[DFT (r2SCAN)] Ni2CrSe4 (Imma), (011) surface: ΔE_F* (r2SCAN) = 0.178 eV
[DFT (r2SCAN)] cubic ZrTaCo4(111) (F-43m): ΔE_F* (r2SCAN) = -2.50 eV